P on C's site with added H near the interface of SiO2 on 4H-SiC(11-20), 2.1 Å into the 4H-SiC from interface 1 by HSE06 (remark: one site in one model; includes a wider rearrangement of the stack; not checked against measurements) → hydrogen binding energy referenced to the isolated atom (εF = E_VBM of 4H-SiC, positive if favorable) 3.16 eV